Computed values

Crystal & Functional & Net Bader charge on the adsorbate [e] & Work function change on adsorption (one adsorbate per 0.92 nm²) [eV] & Highest harmonic wavenumber of the adsorbate [cm-1] \\
\hline
cyclo[CH2CH2CH2CH2CH] adsorbed on Si-terminated ZrSi2(021) (axes c < a < b) & rev-vdW-DF2 & -0.67 & -0.59 & 3007 \\